compound; space group; theory; result
half-Heusler HfCoSb; -; r²SCAN; volume 18.3 Å³/atom
CsLiCdS2; P3m1, trigonal; r²SCAN; net magnetic moment μ 0.00 μB per atom
SrTi2N2Br4; P21/m; HSE; calculated lowest direct bandgap 1.48 eV
CuBe2Cr3O12; C2, monoclinic; GGA-PBE; volume 14.8 Å³/atom